Simulation summary

Ti₆RhGa₅ (Immm) by DFT-r2SCAN -> volume 15.4 Å³/atom
TaSiSe (P4/nmm) by r²SCAN+rVV10 -> shear modulus 41.0 GPa, Young's modulus 102 GPa, Poisson ratio 0.25, density 8.65 g/cm³, hydrostatic bulk modulus 50.3 GPa, universal anisotropy index 7.1
Sr₂MnPt₄Ge₃ (P4̄m2) by DFT-r2SCAN -> largest spin moment within a sphere 3.97 μB
In₃HfBr₇ (Cm) by r²SCAN+rVV10 -> mean Bader basin volume (In) 31.3 Å³, mean Bader basin volume (Hf) 12.6 Å³, mean Bader basin volume (Br) 37.7 Å³